Simulation summary

Task: estimate the EAM (force field) result for Co2Fe3 [Fmmm, no. 69] (under biaxial strain of +1.5% in the (001) plane).
Answer: cell volume per atom 11.7 Å^3/atom

Q: What does r²SCAN give for Mo3Nb [Cmmm, no. 65] (-2% [010] uniaxial strain)?
A: The length of lattice vector a is 3.196 Å, the lattice parameter b is 4.424 Å, the c-axis lattice parameter is 9.094 Å, the crystal density is 9.836 g/cm3, the mean nearest-neighbor separation is 2.729 Å and the minimum first-shell distance around Nb is 2.729 Å.

Task: estimate the GGA-PBEsol result for BeSe2Zn [P3m1, no. 156].
Answer: crystal density 4.910 g/cm3, mean nearest-neighbor separation 2.284 Å, length of lattice vector a 3.798 Å, c-axis lattice parameter 6.290 Å and avg. NN distance at the Be site (4 neighbors) 2.278 Å

Task: estimate the PET-OMAD-S (machine-learned potential) result for ordered InAs0.2Sb0.8 [R3m, no. 160].
Answer: formation energy -0.09 eV per atom